Computed values

With HSE06, we obtain for a rhenium interstitial in Si-I (charge 0, spin 1/2, about D2 symmetry, nucleus: Si with 4 Si at 2.35 to 2.39 Å and 1 Re at 2.72 Å, 2.72 Å from the atom with the most spin, mean of 2 alike, the lower in isotropic coupling's size of 2 such) (remark: sensitive to the k-mesh; rough, as it's sensitive to the k-mesh; the isotropic part lacks core polarization) a smallest-magnitude principal value of the ²⁹Si hyperfine tensor of 11.7 MHz, a ²⁹Si A-tensor principal component of second-largest magnitude of 13.3 MHz and a ²⁹Si A-tensor eigenvalue of greatest magnitude of 14.0 MHz.